the gas-phase dissociative ionization e⁻ + AlMe3(PMe3) → AlMe3 + PMe3⁺ + 2 e⁻ was studied in ωB97M-V//ωB97X-D3(BJ) (remark: not checked against measurements), where its 0 K thermochemical limit for the reaction equals 8.66 eV.
Within PBE0-D3(BJ)//ωB97X-D3(BJ), the gas-phase ion-pair formation e⁻ + SiMe2(SH) → SiMe2⁺ + SH⁻ + e⁻ (remark: not checked against measurements) is found to have a 0 K thermochemical limit for the reaction of 8.43 eV.
Within CCSD(T)//ωB97X-D3(BJ), the reaction Rh(SiH<sub>3</sub>)(CO)(g) + e⁻ → Rh(SiH<sub>3</sub>)(g) + CO⁺(g) + 2e⁻ (remark: not checked against measurements; some of this molecule's thresholds have a large triples correction) is found to have a 0 K thermochemical limit for the reaction of 16.27 eV.
Within CCSD(T)//ωB97X-D3(BJ), the gas-phase dissociative electron attachment e⁻ + RhFCl2 → RhFCl⁻ + Cl (remark: not checked against measurements) is found to have a 0 K thermochemical limit for the reaction of -0.98 eV.
the gas-phase ion-pair formation e⁻ + ZrCl3(NSi2H6) → ZrCl3⁻ + NSi2H6⁺ (rearranged) + e⁻ was studied in r²SCAN-D4//ωB97X-D3(BJ) (remark: not checked against measurements; a ground state's spin is unsure), where its 0 K thermochemical limit for the reaction equals 9.17 eV.
the gas-phase ion-pair formation e⁻ + TaCl4(dmp) → TaCl4⁻ + dmp⁺ (rearranged) + e⁻ (dmp: 3-dimethylaminopropyl) was studied in B2GP-PLYP-D3(BJ)//ωB97X-D3(BJ) (remark: not checked against measurements; a ground state's spin is unsure), where its 0 K thermochemical limit for the reaction equals 6.62 eV.
gas-phase negative ion formation via e⁻ + C<sub>2</sub>H → CH⁻ + C (parent molecule: ethynyl radical) was studied in ωB97M-V//ωB97X-D3(BJ) (remark: not checked against measurements), where its 0 K thermochemical limit for the reaction equals 6.21 eV.
the gas-phase dissociative ionization e⁻ + RuH2(PF3)4 → RuH2(PF3)3⁺ (rearranged) + PF3 + 2 e⁻ was studied in PBE0-D3(BJ)//ωB97X-D3(BJ) (remark: not checked against measurements), where its 0 K thermochemical limit for the reaction equals 9.98 eV.
Within ωB97M-V//ωB97X-D3(BJ), the gas-phase ion-pair formation e⁻ + TaCl2(OEt) → TaCl2⁻ + OEt⁺ (rearranged) + e⁻ (remark: not checked against measurements; spin-contaminated; a ground state's spin is unsure) is found to have a 0 K thermochemical limit for the reaction of 9.73 eV.
the gas-phase dissociative electron attachment e⁻ + Si(nPr)Cl3 → SiCl3 + nPr⁻ was studied in PBE0-D3(BJ)//ωB97X-D3(BJ) (remark: not checked against measurements), where its 0 K thermochemical limit for the reaction equals 3.91 eV.
Within ωB97M-V//ωB97X-D3(BJ), the gas-phase dissociative ionization e⁻ + TiCl3Br → TiCl2Br + Cl⁺ + 2 e⁻ (remark: not checked against measurements) is found to have a 0 K thermochemical limit for the reaction of 16.59 eV.
Within CCSD(T)//ωB97X-D3(BJ), the gas-phase DI process e⁻ + LaCl<sub>2</sub>(NCO) → 2e⁻ + LaCl<sub>2</sub>⁺ + NCO (remark: not checked against measurements) is found to have a 0 K thermochemical limit for the reaction of 11.21 eV.